BaSn(SO₄)₂ (#147) by DFT-r2SCAN → second-order elastic constant C11 42.3 GPa, second-order elastic constant C12 6.3 GPa, second-order elastic constant C13 22.6 GPa, second-order elastic constant C33 74.6 GPa, second-order elastic constant C44 24.9 GPa, second-order elastic constant C14 5.4 GPa
NbSbO₄ (#52) by DFT-r2SCAN → second-order elastic constant C44 50.5 GPa, second-order elastic constant C55 11.5 GPa, second-order elastic constant C66 16.8 GPa
ordered AuIn₀.₅Al₀.₅ (#11) by DFT-r2SCAN → second-order elastic constant C46 1.2 GPa
La₄SiPSe₂ (#10) by r2SCAN+rVV10 → second-order elastic constant C44 57.1 GPa, second-order elastic constant C55 56.6 GPa, second-order elastic constant C66 43.2 GPa, second-order elastic constant C15 -20.7 GPa, second-order elastic constant C25 20.8 GPa, second-order elastic constant C35 0.3 GPa